Calculated properties

| Compound | Symmetry | System | experiment | Functional | Remark | Work function [eV] |
|---|---|---|---|---|---|---|
| NiFe (1 0 0) | Pmmn | 5.0 Å film | - | DFT (LDA) | - | 4.08 |
| RhPt (1 1 0) | P4/mmm | 3.8 Å film | - | DFT-PBE | - | 5.58 |
| Cu₃Sn (0001) | P6₃/mmc | 6.5 Å film | - | DFT-PBE | - | 4.51 |
| Ta | - | (111) film, about 10 Å thick | - | DFT-PBEsol | - | 3.91 |
| AuNiSn (0 0 1) | I4/mmm | 18.8 Å film | - | DFT-r2SCAN | - | 4.53 |
| Ru₂GeSi (1 0 0) | P2₁ | 9.5 Å film | - | DFT-HSE06 | - | 4.68 |
| WRuO4 | - | (010) film, about 14 Å thick ({110} on the underlying tetragonal axes) | - | r2SCAN+SOC | - | 5.35 |
| Ti₂HfCN₂ (1 1 0) | I4/mmm | 8.9 Å film | - | DFT-PBE | - | 3.03 |
| HfTiSi₄ (0 0 1) | C2/m | 12.8 Å film | - | DFT-PBEsol | - | 4.75 |
| HfTaC₂ (112̄0) | R3̄m | 9.6 Å film | - | DFT-PBEsol | - | 3.81 |
| L12 PtNi3 | Pm-3m | (111) surface, 4.2 Å film | - | PW91 | - | 4.97 |
| Ni₂Cu₅ (1 0 0) | C2/m | 4.1 Å film | - | DFT-PBE | - | 4.33 |
| MnGa | - | (110) film, about 9 Å thick ({100} on the underlying cubic axes) | - | DFT (LDA) | - | 4.67 |
| B1 scandium nitride (1 1 0) | - | 14.2 Å film | - | DFT-PBE | - | 3.19 |
| MoSiC₂ (112̄0) | P3m1 | 9.4 Å film | - | PW91 | - | 4.56 |
| MnP-type PdGe | Pnma | (001) surface, 9.5 Å film | - | DFT-PBE | - | 4.52 |
| NbSSe | P3̄m1 | 2D sheet, 2 layers | - | optB88-vdW | - | 5.85 |
| WSnS₃Se | - | 2D sheet | - | DFT-HSE06 | doubtful: this k-mesh is coarse for a metal | 5.96 |
| TiS2 | P-3m1 | sheet, 3 layers | - | DFT (LDA) | - | 6.08 |
| Hf₂Te₃S₃ | - | point defect Se_{S} (next to 2 Hf and 1 Te) in a sheet, 1 in 12 | - | DFT-PBE | doubtful | 4.69 |
| rutile vanadium dioxide (1 0 0) | - | 6.9 Å film | VO2 (P21/c): work function 4.81 eV | DFT-PBEsol | - | 5.85 |
| Si₂CGe (112̄0) | R3m | 8.4 Å film | - | DFT-PBEsol | - | 4.43 |
| WMo (0 1 0) | Cmmm | 11.1 Å film | - | DFT-PBEsol | - | 4.72 |
| MoPI | P6₃mc | 2D sheet, 3 layers | - | DFT-r2SCAN | doubtful | 3.35 |
| CoNiAs₂ (0 0 1) | Pnnm | 7.2 Å film | - | DFT-PBE | - | 4.96 |
| AgCrSeTe | R3m | (11-20) surface, 5.6 Å film | - | DFT-PBEsol | - | 4.84 |
| TaAsP | C2/m | (110) surface, 12.3 Å film | - | DFT-r2SCAN | - | 5.17 |
| InTe (indium monotelluride) | Fm3̄m | (0 0 1)-oriented surface, 12.6 Å film | - | rVV10 | - | 4.72 |
| TaNbCN (112̄0) | R3m | 4.7 Å film | - | DFT-PBEsol | - | 4.19 |
| L12 Pd3Sn | Pm-3m | (111) surface, 13.8 Å film | - | DFT-r2SCAN | - | 4.81 |
| FePCl (1 0 0) | Pmn2₁ | 6.6 Å film | - | DFT-PBE | doubtful | 5.71 |
| HfSnSe₄ | - | 2D sheet | - | DFT-PBE | - | 5.94 |